DFT results

crystal & system & functional & remark & result \\
\hline
TiN(111), with a full layer of NH in the places of the next N & reaction N-H* + TiCl4 → N-TiCl3* + HCl (first ligand exchange), 0.93 nm² cell & r²SCAN+rVV10 & this method missed its lab check on barriers; a higher saddle may lie on the way; a lower path may exist & activation barrier (from the adsorbed state) 0.86 eV; transition-state energy (relative to the separated reactants) -0.28 eV; reverse barrier (from the adsorbed products) 0.66 eV; overall barrier (largest rise from any state to a later one, desorption included) 0.86 eV \\
bcc Mo symmetric tilt Σ9 (114)/[1-10] GB with O solute & substituting on the most compressed Mo site, one solute atom per 0.84 nm² & r²SCAN & this method missed its lab check; the solute relaxes over 1 Å off that site & segregation energy from an interstitial site in bulk Mo (negative if bound) -1.60 eV \\
monoclinic ZrO2(-111), hydroxylated (4.5 bridging OH per nm²) & reaction O-H* + Mo(NtBu)2(NMe2)2 → O-Mo(NtBu)(NHtBu)(NMe2)2* (Mo(NtBu)2(NMe2)2 = bis(tert-butylimido)bis(dimethylamido)molybdenum), 1.33 nm² cell, gas at 10 Pa & transition-state theory on r²SCAN+rVV10 & this method missed its lab check on sticking probabilities; includes a rearrangement of the surface & log10 of the prefactor of the reaction from the adsorbed state in s⁻¹ (250 °C) 12.0; log10 of the rate constant of the reaction from the adsorbed state in s⁻¹ (250 °C) 9.5 \\
CH2NC(CH3)NCH* dissociation to CH2NC(CH3)NC* + H* on Ni-terminated δ-Ni2Si(100) (cell axes ordered b < a < c) & - & RPBE//rev-vdW-DF2 & - & activation barrier from the adsorbed reactant 0.57 eV \\